Computed values

## Pb2Ga2S5 in No. 119
r2SCAN meta-GGA results
net moment: 0.00 μB per atom

## LaScSe3 in No. 63
r2SCANh results
net moment: 0.00 μB per atom

## K2CoI4 in No. 11
r2SCAN+rVV10 results
net moment: 0.00 μB per atom

## Ti2TeCl4 in C2/c
r2SCAN+U+rVV10 results
net moment: 0.00 μB per atom

## P in Imma
DFT (PBE) results
net moment: 0.00 μB per atom

## barium hexafluoroplumbate in No. 166
r2SCAN meta-GGA results
net moment: 0.00 μB per atom

## lithium metagermanate in No. 5
r2SCAN meta-GGA results
net moment: 0.00 μB per atom

## GdRhPd5Bi in No. 123
r2SCAN meta-GGA results
net moment: 0.00 μB per atom

## NaFe(SO4)F in No. 15
r2SCAN meta-GGA results
net moment: 0.00 μB per atom

## sodium hexafluoroniobate in No. 225
r2SCAN meta-GGA results
net moment: 0.00 μB per atom

## Hf4FeP in P4/mcc
r2SCAN meta-GGA results
net moment: 0.14 μB per atom

## CoVO3 in No. 62
r2SCAN+rVV10 results
net moment: 0.00 μB per atom

## ScRh6P4 in No. 187
r2SCAN meta-GGA results
net moment: 0.00 μB per atom

## AgBa2IO6 in I4/m
r2SCAN+rVV10 results
net moment: 0.00 μB per atom

## LiScTiO4 in P2/c
r2SCAN meta-GGA results
net moment: 0.00 μB per atom

## K2Ga3 in No. 139
DFT (PBE) results
net moment: 0.00 μB per atom

## Cs5K5Te2Se3 in No. 119
DFT (PBE) results
net moment: 0.00 μB per atom

## GdTe2O5Cl in P4/mmm
r2SCAN+rVV10 results
net moment: 0.00 μB per atom

## LiVF4 in P21/c
r2SCAN+U results
remark: the magnetic order is undecided
net moment: 0.33 μB per atom

## LiMnGe2O6 in No. 53
r2SCAN+U+rVV10 results
net moment: 0.00 μB per atom

## Li2MnVO4 in No. 74
r2SCAN+U results
net moment: 0.00 μB per atom

## CsUO3I in No. 63
r2SCAN meta-GGA results
net moment: 0.00 μB per atom

## (C2H3N)(CNI) in No. 160
r2SCAN+D4 results
net moment: 0.00 μB per atom

## MoAl5 in No. 167
r2SCAN meta-GGA results
net moment: 0.00 μB per atom